Calculated properties

delta-Al3Ni2 [P-3m1] / EAM (force field) / V/N: 15.7 Å^3/atom
PbSnSSe [R3m], (11-20)-oriented surface, t_film = 6.4 Å / r2SCAN / CBM depth below vacuum: 3.91 eV
AlCu [P-6m2], (11-20)-oriented surface, t_film = 5.6 Å / PBEsol (remark: doubtful: it includes the strain energy of another functional's geometry) / surface formation energy: 1.30 J/m²
In2Ga4Se3Te2S, free-standing 2D crystal / PBEsol (remark: doubtful) / ionization potential (IP): 5.62 eV
1T-TiSSe, free-standing 2D crystal, thickness 1 layer / LDA / cleavage energy E_cl: 0.37 J/m²
ordered ZrSe1.25S0.75 [P1] / r2SCAN+D3(BJ) / E_form: -1.61 eV atom⁻¹
InAlN2 [I-42d], neutral Al-on-In antisite, 32-atom cell, from the pure elements / PBEsol / energy of formation: -2.47 eV
TaMo2 [Cmcm] / MACE-MPA-0 (machine-learned potential) / arithmetic mean of the Voigt and Reuss shear moduli: 108.8 GPa / VRH Young's modulus: 291.6 GPa
2H-SnS2 [P-3m1], sheet, 4 layers / PBE+D3(BJ) / cleavage energy E_cl: 0.34 J/m²
chalcopyrite magnesium silicon nitride, neutral V_Mg, supercell size: 32 atoms, reference: pure elements / PBE+D3 (remark: doubtful: it includes the strain energy of another functional's geometry) / energy of formation: 5.94 eV
ordered Ga0.75Al0.25P0.875As0.125 [P3m1], neutral P_Ga (site 2 of 6), 48 atoms per supercell / r2SCAN / mean radial displacement of the defect's first coordination shell (positive outward): 0.047 angstrom / maximum host-atom displacement Δr_max: 0.051 angstrom
In2Al3Ga3As8 [C2] / r2SCAN / conduction-band effective mass: 0.09 mₑ
MgIn2TiN4 [P-6m2] / PBE / directionally averaged hole effective mass (harmonic mean): 0.363 mₑ
In6Ga6TeS2Se9 [P31m], Bi_Se (site 1 of 4), 1 of 9 replaced / PET-OMAD-S+D3(BJ) (machine-learned potential) / substitution energy: 2.04 eV
ordered AgBr0.5I0.5 [R3m], (11-20)-oriented surface, t_film = 8.9 Å / PBEsol / CBM depth below vacuum: 4.19 eV
HfWTi2O8 [Cmm2], neutral Ti vacancy (site 2 of 2), 24-atom cell / optB88-vdW / density of states within about 0.4 eV of the Fermi energy: 0.000 states/eV per atom
1T-lithium titanium disulfide, (10-10)-oriented surface, t_film = 8.8 Å / PBEsol / density of states within about 0.2 eV of the Fermi energy: 0.446 states/eV per atom
ordered W0.5Mo0.5Si2 [P4/mmm] / r2SCAN / V/N: 13.4 Å^3/atom
L10 PtFe [P4/mmm], (110)-oriented surface, t_film = 5.7 Å / PBEsol / density of states within about 0.2 eV of the Fermi energy: 1.008 states/eV per atom / spin polarization near the Fermi level: -51.33 % / max. atomic spin moment m_s: 3.135 Bohr magnetons
Na2LiBi3S6 [C2/m] / PBE (remark: doubtful) / directionally averaged hole effective mass (harmonic mean): 0.872 mₑ
copper [Fm-3m], (111)-oriented surface, t_film = 16.8 Å / r2SCAN / density of states within about 0.2 eV of the Fermi energy: 0.304 states/eV per atom
ordered ZnSn0.5Si0.5O3 [R3] / rigid-ion Morse (force field) / V/N: 10.1 Å^3/atom
WSi3C4 [P3m1] / r2SCAN+SOC (remark: doubtful: it includes the strain energy of another functional's geometry) / E_form: -0.04 eV atom⁻¹
CoZn [P-6m2], (11-20)-oriented surface, t_film = 7.7 Å / PBEsol / density of states within about 0.2 eV of the Fermi energy: 0.926 states/eV per atom / spin polarization near the Fermi level: -64.29 % / max. atomic spin moment m_s: 1.573 Bohr magnetons